First-principles data

ytterbium disilicide in P6/mmm, #191
functional: r²SCAN
density: 6.95 g/cc
energy relative to competing phases: 28 meV per atom
cohesive energy of the solid: 4.32 eV per atom
lab value: density = 7.54 g/cm³ (hexagonal)

K-Pb compound K₂Pb₇ in P3̄m1, #164
functional: r²SCAN
density: 8.07 g/cc
energy relative to competing phases: 21 meV per atom
cohesive energy of the solid: 2.56 eV per atom
total DOS at the Fermi energy: 0.40 per eV per atom

wurtzite CoO in P63mc
functional: r2SCAN+U
density: 5.21 g/cc
energy relative to competing phases: -89 meV per atom
lab value: CoO (phase not stated): density = 6.45 g/cm³ (cubic)

BaAg₂Se₂ (barium silver selenide) in I4/mmm, #139
functional: r2SCAN+rVV10
density: 6.92 g/cc
energy relative to competing phases: 9 meV per atom
cohesive energy of the solid: 3.83 eV per atom

CsHgSiTe₃ in P1̄, #2
functional: PBEsol
density: 5.77 g/cc

TcP₂ (technetium phosphide) in Pnnm, #58
functional: r2SCAN+rVV10
density: 5.91 g/cc
energy relative to competing phases: 118 meV per atom
cohesive energy of the solid: 5.04 eV per atom
total DOS at the Fermi energy: 0.53 per eV per atom

Ta2Si2CN4 in P-3m1
functional: LDA
density: 8.58 g/cc
total DOS at the Fermi energy: 0.16 per eV per atom

MgZr2N3 in I4/mmm
functional: r²SCAN
density: 5.94 g/cc
cohesive energy of the solid: 6.30 eV per atom
total DOS at the Fermi energy: 0.17 per eV per atom

SrCu₂P₂ (strontium copper phosphide) in I4/mmm, #139
functional: r²SCAN
density: 5.53 g/cc
energy relative to competing phases: 23 meV per atom
cohesive energy of the solid: 3.91 eV per atom
total DOS at the Fermi energy: 0.21 per eV per atom

Mg₂SbN₃ in C2/m, #12
functional: r²SCAN
density: 5.49 g/cc
energy relative to competing phases: -17 meV per atom
cohesive energy of the solid: 3.92 eV per atom

Pd-Pt compound PdPt₇ in Fm3̄m, #225
functional: r²SCAN
density: 20.08 g/cc
energy relative to competing phases: -1 meV per atom
cohesive energy of the solid: 5.50 eV per atom

Ca₂Al₃Si (calcium aluminum silicide) in P6̄m2, #187
functional: r²SCAN
density: 2.19 g/cc
cohesive energy of the solid: 3.59 eV per atom
total DOS at the Fermi energy: 0.417 per eV per atom

cesium tetraiodogallate in P4/n, #85
functional: r2SCAN+rVV10
density: 4.62 g/cc
energy relative to competing phases: 15 meV per atom
cohesive energy of the solid: 2.63 eV per atom

tin(II) sulfide in R3m, #160
functional: r2SCAN+rVV10
density: 5.10 g/cc
energy relative to competing phases: 88 meV per atom
cohesive energy of the solid: 3.70 eV per atom
lab value: SnS (Pnma): cohesive energy = 682 kJ/mol (heats of formation); SnS (orthorhombic, Pnma): density = 5.22 g/cm³ (298 K)

K2PtAs2 in Cmcm
functional: r2SCAN+rVV10
density: 5.15 g/cc
cohesive energy of the solid: 3.41 eV per atom

tungsten(VI) iodide in P3̄1m, #162
functional: rev-vdW-DF2
density: 6.25 g/cc
total DOS at the Fermi energy: 0.15 per eV per atom

Cs₂LuF₅ (cesium lutetium fluoride) in Amm2, #38
functional: r²SCAN
density: 5.54 g/cc
energy relative to competing phases: 52 meV per atom
cohesive energy of the solid: 4.91 eV per atom

Sc2BiSb in R-3m
functional: r²SCAN
density: 6.65 g/cc
energy relative to competing phases: 9 meV per atom
cohesive energy of the solid: 4.20 eV per atom
total DOS at the Fermi energy: 0.15 per eV per atom

KMg₂Cd₂As₃ (potassium magnesium cadmium arsenide) in P4̄m2, #115
functional: r²SCAN
density: 4.30 g/cc
energy relative to competing phases: 20 meV per atom
cohesive energy of the solid: 2.45 eV per atom

Na₃BiO₃ (sodium bismuth oxide) in I4̄3m, #217
functional: r²SCAN
density: 4.88 g/cc
energy relative to competing phases: -78 meV per atom
cohesive energy of the solid: 3.57 eV per atom

matlockite-type strontium bromide fluoride in P4/nmm, #129
functional: r2SCAN+rVV10
density: 4.81 g/cc
energy relative to competing phases: -76 meV per atom
cohesive energy of the solid: 4.87 eV per atom

Pd-Cu-Cd-Sn compound Pd₂Cu₂Cd₃Sn in R3̄m, #166
functional: r2SCAN+rVV10
density: 10.14 g/cc
energy relative to competing phases: 41 meV per atom
cohesive energy of the solid: 3.30 eV per atom
total DOS at the Fermi energy: 0.30 per eV per atom

chalcopyrite copper indium disulfide in I4̄2d, #122
functional: r²SCAN
density: 4.74 g/cc
energy relative to competing phases: -49 meV per atom
lab value: density = 4.75 g/cm³ (chalcopyrite)

Cs-K-Pt compound CsKPt in P6₃/mmc, #194
functional: r2SCAN+rVV10
density: 6.30 g/cc
cohesive energy of the solid: 2.64 eV per atom